Computed values

CaTiO₃(001)/GaP(110) heterointerface | r2SCAN+rVV10 with HSE06 band edges | valence band step from GaP to CaTiO₃: -3.41 eV | conduction band step from GaP to CaTiO₃: -1.70 eV
rhombohedral F6 Ga1 Nb1 (R-3) | r2SCAN | ρ_calc: 3.27 g/cm³ | energy above the convex hull of competing phases: 74 meV atom⁻¹ | cohesive energy: 4.75 eV/atom
Fm-3m NbN(100) on P212121 BeO2H2(001) | r2SCAN+rVV10 (remark: this method failed a lab check: work of separation) | ideal work of separation: 0.900 J/m2
BaY2Si2O7F2 (P-1) | G0W0 with spin-orbit coupling | theoretical electronic band gap: 8.2 eV